First-principles data

1. tetragonal ZnSn2O3 (space group P4/nmm), at a pressure of 2 GPa: HSEsol (remark: doubtful: the step to a band edge, which was taken from another method's bands, may not hold here) theoretical band gap 0.00 eV
2. 4H-germanium carbide, biaxially strained by -1% in the (0001) plane: r2SCAN (remark: without LO-TO splitting) ω_max(Γ) 792 1/cm
3. Sc2AlIn3N6 (space group P1), -1.5% biaxial strain in the (010) plane: PBE mean atomic volume 14.3 Å3/atom
4. tetragonal silicon disulfide: PBEsol0 theoretical band gap 4.40 eV